HfGe5N4O6 [Cm, monoclinic] was studied in HSE06 hybrid DFT (remark: doubtful: it includes the strain energy of another functional's geometry), where its mixing energy relative to Hf3N2O3 and Ge3N2O3 in the Cmcm structure equals 75.24 meV/atom.